Relaxed structures from a DFT study of Ge on B's site at the As core of the 90° Shockley partial in BAs (F-43m)

They can include metastable forms and reference structures, such as a clean host or a free molecule. Learned potentials proposed many of the starting structures, and made any amorphous part.

The defect in the dipole's cell (As288B287Ge), relaxed in r2SCAN:
576
Lattice="16.5858 -16.6472 0.0114 18.557 16.6472 -0.0169 0 0 13.5337" pbc="T T T"
As 17.333 -14.204 0.025
B 19.244 -13.491 0.025
As 13.273 -11.459 0.013
As 19.153 -11.419 0.016
B 15.229 -10.747 0.016
B 21.07 -10.697 0.011
As 9.275 -8.684 0.013
As 15.197 -8.662 0.013
As 21.042 -8.642 0.008
B 17.156 -7.968 0.013
As 17.177 -5.89 0.013
As 22.994 -5.906 0.003
B 24.941 -5.252 0.014
B 7.26 -5.168 0.009
B 13.26 -5.18 0.008
B 19.139 -5.2 0.011
As 30.679 -3.257 -0.001
As 24.985 -3.199 0.03
As 7.195 -3.075 0.002
As 13.34 -3.09 0.009
As 19.219 -3.126 0.014
B 3.227 -2.425 0.025
B 15.352 -2.418 0.011
B 21.184 -2.436 0.012
As 21.331 -0.355 0.024
As 15.565 -0.342 0.024
B 23.294 0.331 0.018
B 1.016 0.356 0.041
B 17.545 0.35 0.011
As 29.97 2.328 0.002
As 17.78 2.424 0.012
As 23.671 2.4 0.008
As 6.491 2.492 0.006
As 12.061 2.553 0.022
B 19.765 3.123 0.012
B 31.919 3.107 0.001
B 13.996 3.174 0.009
As 14.076 5.224 0.006
As 19.879 5.199 0.008
As 25.803 5.182 0.034
B 27.819 5.836 0.005
B 16.019 5.899 0.005
B 21.859 5.887 0.012
As 16.057 7.958 0.004
As 21.9 7.971 0.006
B 12.197 8.633 0.006
B 17.997 8.658 0.002
B 23.869 8.666 0.009
As 12.196 10.671 0.016
As 17.985 10.729 0
As 23.86 10.76 0.002
B 14.125 11.351 0
B 19.922 11.434 0.001
As 19.85 13.51 0.002
B 15.968 14.168 -0.004
B 26.938 -2.616 0.087
As 3.006 -0.333 0.07
B 6.747 0.397 0.078
B 25.734 3.093 0.056
B 11.602 0.569 0.296
As 27.247 -0.638 0.441
B 9.949 0.565 0.993
As 9.323 2.542 1.526
B 10.281 -5.126 1.649
As 10.306 -3.007 1.59
As 29.566 -0.56 1.578
B 7.363 5.973 1.642
As 14.403 -14.224 1.707
B 16.331 -13.504 1.712
As 16.232 -11.431 1.707
As 22.04 -11.391 1.693
B 12.247 -10.794 1.703
B 18.169 -10.731 1.706
As 12.231 -8.679 1.697
As 18.134 -8.658 1.703
As 23.933 -8.643 1.677
B 8.286 -7.963 1.708
B 14.206 -7.975 1.705
B 20.077 -7.959 1.701
B 25.878 -7.999 1.691
As 25.881 -5.97 1.699
As 14.226 -5.878 1.706
As 20.094 -5.894 1.701
As 8.292 -5.837 1.695
B 27.822 -5.336 1.743
B 16.208 -5.197 1.707
B 22.044 -5.214 1.696
As 4.251 -3.097 1.718
As 16.289 -3.116 1.712
As 22.109 -3.147 1.699
B 29.731 -2.593 1.691
B 24.061 -2.487 1.71
B 6.208 -2.362 1.729
B 12.385 -2.356 1.684
B 18.275 -2.427 1.707
As 24.194 -0.403 1.688
As 18.442 -0.349 1.717
B 20.414 0.35 1.709
B 33.257 0.34 1.689
B 14.688 0.361 1.729
As 26.711 2.303 1.743
As 14.893 2.437 1.703
As 20.708 2.42 1.709
As 3.643 2.459 1.709
B 28.86 2.958 1.692
B 16.853 3.124 1.705
B 22.736 3.101 1.716
B 5.52 3.2 1.688
B 11.175 3.305 1.683
As 28.817 5.104 1.689
As 16.961 5.196 1.698
As 22.835 5.188 1.708
As 11.202 5.309 1.69
B 13.142 5.93 1.694
B 18.92 5.893 1.699
B 24.833 5.87 1.728
As 13.163 7.966 1.698
As 18.965 7.969 1.696
As 24.865 7.976 1.708
B 15.097 8.645 1.697
B 20.923 8.669 1.697
As 15.087 10.696 1.698
As 20.914 10.751 1.695
B 17.006 11.413 1.692
B 22.868 11.463 1.695
As 16.939 13.482 1.688
B 18.847 14.199 1.693
As 18.638 16.292 1.7
As 27.824 -3.314 1.777
As 12.725 -0.284 1.768
B 3.977 0.38 1.772
As 6.04 -0.262 1.869
B 26.165 0.255 1.905
As 9.845 -0.236 3.027
B 8.35 3.281 3.248
B 9.406 -2.299 3.291
B 30.294 0.3 3.331
As 8.329 5.303 3.313
As 17.331 -14.204 3.405
B 19.242 -13.489 3.407
As 13.277 -11.455 3.395
As 19.149 -11.422 3.398
B 15.232 -10.746 3.397
B 21.07 -10.717 3.391
As 9.276 -8.687 3.394
As 15.2 -8.663 3.395
As 21.037 -8.66 3.39
B 11.247 -7.959 3.385
B 17.158 -7.97 3.395
B 22.969 -7.976 3.375
As 17.179 -5.893 3.395
As 22.974 -5.936 3.385
As 11.256 -5.838 3.368
B 24.917 -5.312 3.385
B 13.25 -5.164 3.399
B 19.14 -5.202 3.393
B 7.311 -5.108 3.397
As 24.93 -3.292 3.39
As 30.659 -3.219 3.405
As 13.307 -3.066 3.409
As 19.22 -3.129 3.394
As 7.303 -2.971 3.392
B 3.209 -2.428 3.401
B 15.334 -2.411 3.409
B 21.182 -2.443 3.391
As 21.334 -0.365 3.387
As 32.318 -0.387 3.353
As 2.982 -0.335 3.417
As 15.537 -0.335 3.45
B 23.293 0.302 3.368
B 1.006 0.358 3.397
B 11.786 0.394 3.444
B 17.534 0.351 3.426
As 17.78 2.425 3.401
As 23.696 2.367 3.416
As 29.969 2.371 3.371
As 12.022 2.482 3.372
As 6.469 2.56 3.395
B 13.971 3.137 3.391
B 19.766 3.124 3.398
B 31.925 3.111 3.375
As 25.831 5.133 3.422
As 14.062 5.202 3.385
As 19.882 5.202 3.392
B 27.832 5.832 3.39
B 16.01 5.885 3.389
B 21.864 5.893 3.394
B 10.25 5.969 3.374
As 16.052 7.948 3.386
As 10.254 7.994 3.383
As 21.909 7.983 3.389
B 12.202 8.627 3.393
B 17.992 8.654 3.387
B 23.884 8.69 3.392
As 12.201 10.656 3.408
As 17.981 10.726 3.384
As 23.887 10.796 3.385
B 14.116 11.373 3.392
B 19.916 11.431 3.384
As 19.841 13.506 3.382
B 15.958 14.175 3.377
B 26.835 -2.601 3.471
B 25.8 3.009 3.452
As 26.511 -0.593 3.746
B 6.928 0.566 3.692
B 8.571 0.559 4.401
As 9.188 2.525 4.927
As 10.293 -3.007 5.04
As 24.233 -0.555 4.952
As 29.501 -0.417 5.048
B 7.37 5.959 5.03
As 14.392 -14.223 5.092
B 16.326 -13.509 5.096
As 16.228 -11.434 5.092
As 22.035 -11.384 5.091
B 12.276 -10.756 5.087
B 18.166 -10.735 5.091
As 12.249 -8.659 5.078
As 18.131 -8.663 5.088
As 23.936 -8.647 5.064
B 8.287 -7.969 5.088
B 14.217 -7.964 5.086
B 20.072 -7.969 5.083
B 25.874 -7.985 5.082
As 25.877 -5.955 5.089
As 14.236 -5.875 5.084
As 20.087 -5.907 5.084
As 8.292 -5.845 5.084
B 27.818 -5.317 5.102
B 16.217 -5.195 5.087
B 22.031 -5.236 5.078
B 10.275 -5.128 5.066
As 27.807 -3.286 5.122
As 22.084 -3.184 5.081
As 4.231 -3.113 5.084
As 16.303 -3.117 5.09
B 24.026 -2.573 5.073
B 29.672 -2.513 5.077
B 6.167 -2.365 5.082
B 12.336 -2.351 5.122
B 18.29 -2.426 5.089
As 18.483 -0.35 5.099
B 20.46 0.349 5.086
B 33.238 0.341 5.063
B 3.856 0.376 5.121
As 26.977 2.346 5.129
As 14.875 2.437 5.093
As 20.717 2.421 5.087
As 3.637 2.465 5.089
B 16.845 3.119 5.087
B 22.735 3.102 5.086
B 28.951 3.077 5.087
B 5.522 3.218 5.091
B 11.125 3.178 5.059
As 11.174 5.237 5.062
As 16.957 5.194 5.082
As 22.838 5.187 5.083
As 28.874 5.166 5.078
B 13.122 5.891 5.076
B 18.918 5.891 5.081
B 24.837 5.864 5.09
As 13.154 7.937 5.078
As 18.964 7.967 5.078
As 24.867 7.972 5.08
B 15.09 8.631 5.075
B 20.92 8.665 5.078
As 15.085 10.688 5.074
As 20.91 10.746 5.074
B 17.003 11.414 5.073
B 22.86 11.455 5.073
As 16.938 13.488 5.071
B 18.851 14.201 5.073
As 18.646 16.293 5.069
As 5.805 -0.282 5.171
As 12.49 -0.26 5.245
B 27.539 0.302 5.219
B 14.565 0.368 5.152
As 8.677 -0.264 6.404
B 9.141 -2.328 6.665
As 21.423 -0.37 6.741
B 23.466 0.309 6.734
B 30.399 0.286 6.74
As 23.738 2.378 6.746
B 8.346 3.26 6.66
As 8.319 5.288 6.717
As 17.33 -14.204 6.792
B 19.242 -13.492 6.791
As 13.28 -11.451 6.783
As 19.151 -11.42 6.784
B 15.233 -10.742 6.785
B 21.068 -10.699 6.778
As 9.28 -8.683 6.781
As 15.2 -8.658 6.781
As 21.04 -8.645 6.776
B 11.253 -7.968 6.768
B 17.159 -7.966 6.781
B 22.976 -7.96 6.76
As 11.271 -5.858 6.75
As 17.18 -5.888 6.781
As 22.988 -5.913 6.77
B 24.932 -5.262 6.782
B 7.26 -5.168 6.774
B 13.263 -5.178 6.776
B 19.145 -5.199 6.779
As 24.969 -3.216 6.786
As 30.657 -3.224 6.756
As 7.196 -3.074 6.769
As 13.341 -3.089 6.778
As 19.229 -3.124 6.781
B 26.908 -2.601 6.821
B 3.226 -2.423 6.79
B 15.354 -2.417 6.78
B 21.201 -2.442 6.774
As 32.356 -0.38 6.762
As 3.003 -0.332 6.831
As 15.568 -0.341 6.794
B 17.552 0.35 6.78
B 1.009 0.357 6.8
B 6.747 0.397 6.844
As 17.783 2.423 6.778
As 29.987 2.358 6.782
As 6.49 2.492 6.773
As 12.059 2.553 6.791
B 25.814 3.023 6.774
B 19.768 3.122 6.774
B 31.931 3.116 6.778
B 13.994 3.174 6.777
As 25.838 5.141 6.765
As 14.075 5.224 6.773
As 19.88 5.198 6.772
B 27.836 5.838 6.767
B 16.017 5.899 6.771
B 21.86 5.886 6.77
B 10.247 5.95 6.751
As 10.252 7.983 6.757
As 16.057 7.957 6.768
As 21.902 7.971 6.769
B 12.2 8.621 6.765
B 17.996 8.66 6.768
B 23.869 8.671 6.767
As 12.198 10.653 6.77
As 17.985 10.731 6.765
As 23.86 10.763 6.764
B 14.116 11.368 6.754
B 19.921 11.436 6.766
As 19.85 13.512 6.767
B 15.957 14.176 6.756
As 27.162 -0.588 6.987
B 11.6 0.569 7.065
B 9.948 0.565 7.761
As 9.322 2.543 8.294
As 23.932 -8.64 8.446
B 10.281 -5.126 8.416
As 10.306 -3.006 8.357
As 29.521 -0.555 8.4
B 20.479 0.348 8.447
B 22.753 3.094 8.449
B 7.362 5.974 8.411
As 16.937 13.484 8.449
As 14.405 -14.225 8.48
B 16.332 -13.503 8.483
As 16.233 -11.43 8.476
As 22.039 -11.39 8.461
B 12.249 -10.792 8.474
B 18.17 -10.729 8.475
As 12.233 -8.678 8.466
As 18.137 -8.655 8.471
B 8.287 -7.962 8.47
B 14.208 -7.973 8.474
B 20.08 -7.955 8.469
B 25.874 -7.993 8.463
As 25.879 -5.961 8.471
As 14.229 -5.877 8.474
As 20.102 -5.889 8.47
As 8.292 -5.837 8.461
B 27.827 -5.356 8.478
B 16.212 -5.195 8.474
B 22.053 -5.205 8.465
As 27.837 -3.35 8.488
As 4.251 -3.097 8.483
As 16.296 -3.113 8.479
As 22.13 -3.137 8.47
B 29.725 -2.593 8.457
B 24.085 -2.474 8.476
B 6.207 -2.362 8.495
B 12.385 -2.356 8.451
B 18.287 -2.425 8.473
As 18.478 -0.351 8.467
As 24.279 -0.401 8.473
As 12.725 -0.283 8.535
B 26.22 0.268 8.522
B 33.265 0.339 8.452
B 3.974 0.38 8.536
B 14.688 0.362 8.495
As 26.722 2.313 8.499
As 14.893 2.439 8.47
As 20.727 2.419 8.456
As 3.642 2.459 8.476
B 28.863 2.954 8.473
B 16.854 3.124 8.469
B 5.52 3.2 8.456
B 11.174 3.305 8.451
As 28.823 5.102 8.462
As 16.961 5.196 8.463
As 22.842 5.184 8.454
As 11.201 5.31 8.458
B 13.141 5.93 8.461
B 18.921 5.893 8.462
B 24.837 5.872 8.451
As 13.163 7.966 8.463
As 18.966 7.97 8.46
As 24.867 7.978 8.452
B 15.097 8.646 8.456
B 20.923 8.669 8.46
As 15.086 10.697 8.451
As 20.914 10.752 8.459
B 17.005 11.415 8.455
B 22.868 11.463 8.459
B 18.846 14.2 8.454
As 18.64 16.293 8.458
As 6.039 -0.262 8.634
As 9.845 -0.236 9.794
As 27.279 -0.618 10.034
B 8.349 3.281 10.016
B 22.978 -7.958 10.144
As 11.256 -5.837 10.135
B 9.405 -2.299 10.057
As 32.357 -0.386 10.134
B 23.334 0.334 10.137
B 30.385 0.251 10.127
As 12.023 2.482 10.139
As 8.329 5.305 10.08
B 27.823 5.835 10.149
B 21.867 5.89 10.149
B 10.25 5.972 10.141
As 16.051 7.951 10.15
As 21.91 7.981 10.149
B 23.885 8.685 10.149
As 17.98 10.726 10.148
As 23.887 10.793 10.147
B 14.125 11.359 10.146
B 19.916 11.43 10.149
As 19.84 13.506 10.147
B 15.968 14.172 10.141
As 17.334 -14.203 10.173
B 19.245 -13.486 10.175
As 13.273 -11.464 10.164
As 19.152 -11.418 10.166
B 15.229 -10.749 10.166
B 21.074 -10.71 10.159
As 9.275 -8.684 10.161
As 15.199 -8.665 10.163
As 21.044 -8.649 10.158
B 11.245 -7.958 10.151
B 17.159 -7.969 10.163
As 17.182 -5.89 10.162
As 22.993 -5.909 10.155
B 24.935 -5.255 10.162
B 13.25 -5.163 10.165
B 19.146 -5.196 10.161
B 7.311 -5.109 10.163
As 24.987 -3.207 10.165
As 30.677 -3.244 10.155
As 13.308 -3.066 10.175
As 19.232 -3.123 10.162
As 7.302 -2.971 10.158
B 26.925 -2.616 10.17
B 3.208 -2.429 10.167
B 15.337 -2.41 10.173
B 21.2 -2.432 10.159
As 21.364 -0.354 10.15
As 2.982 -0.336 10.182
As 15.546 -0.335 10.208
B 1.01 0.357 10.161
B 11.785 0.394 10.21
B 17.551 0.352 10.179
As 29.964 2.321 10.151
As 17.786 2.425 10.16
As 23.682 2.401 10.167
As 6.468 2.561 10.162
B 13.971 3.139 10.158
B 19.774 3.121 10.152
B 25.738 3.098 10.159
B 31.915 3.101 10.151
As 14.062 5.205 10.153
As 19.885 5.2 10.152
As 25.807 5.184 10.152
B 16.011 5.887 10.154
As 10.253 7.998 10.15
B 12.201 8.633 10.159
B 17.992 8.654 10.151
As 12.202 10.663 10.167
B 6.926 0.566 10.459
B 8.57 0.559 11.168
As 9.188 2.525 11.693
As 12.239 -8.67 11.844
As 23.939 -8.641 11.83
B 25.876 -7.975 11.848
B 22.043 -5.216 11.848
B 10.274 -5.128 11.832
As 10.293 -3.007 11.806
B 29.751 -2.571 11.847
B 6.166 -2.366 11.849
As 29.563 -0.534 11.821
B 33.275 0.335 11.833
B 20.451 0.353 11.849
B 28.908 3.012 11.848
B 11.126 3.178 11.825
As 28.844 5.138 11.843
As 11.175 5.238 11.828
As 16.959 5.195 11.847
As 22.829 5.197 11.849
B 13.121 5.897 11.844
B 18.922 5.889 11.846
B 7.371 5.963 11.796
As 13.152 7.946 11.847
As 18.965 7.965 11.843
As 24.862 7.979 11.847
B 15.092 8.63 11.843
B 20.922 8.662 11.843
As 15.087 10.682 11.839
As 20.91 10.744 11.84
B 17.006 11.41 11.841
B 22.86 11.45 11.84
As 16.943 13.482 11.836
B 18.855 14.199 11.842
As 18.664 16.294 11.843
As 14.397 -14.23 11.859
B 16.328 -13.508 11.864
As 16.23 -11.434 11.859
As 22.037 -11.381 11.858
B 12.26 -10.775 11.853
B 18.168 -10.732 11.858
As 18.134 -8.659 11.855
B 8.284 -7.968 11.854
B 14.211 -7.971 11.852
B 20.077 -7.961 11.85
As 14.233 -5.879 11.85
As 20.095 -5.896 11.852
As 25.884 -5.941 11.855
As 8.29 -5.844 11.851
B 27.823 -5.305 11.872
B 16.215 -5.197 11.853
As 27.845 -3.275 11.883
As 22.108 -3.158 11.855
As 4.231 -3.116 11.851
As 16.302 -3.118 11.855
B 24.061 -2.51 11.861
B 12.336 -2.351 11.887
B 18.289 -2.425 11.853
As 24.094 -0.456 11.863
As 5.804 -0.282 11.939
As 18.479 -0.349 11.858
B 3.854 0.376 11.889
B 14.57 0.368 11.913
As 14.879 2.438 11.858
As 20.707 2.425 11.852
As 3.638 2.466 11.857
As 26.788 2.549 11.878
B 16.85 3.119 11.85
B 22.716 3.117 11.852
B 5.524 3.22 11.858
B 24.825 5.878 11.855
As 12.493 -0.26 12.009
Ge 26.362 0.24 11.977
As 8.677 -0.264 13.171
B 9.141 -2.328 13.431
B 8.347 3.26 13.426
B 11.249 -7.97 13.534
B 22.979 -7.955 13.526
As 11.269 -5.859 13.516
As 32.382 -0.388 13.521
B 30.429 0.264 13.481
As 8.321 5.289 13.482
B 10.249 5.95 13.516
As 10.253 7.983 13.521
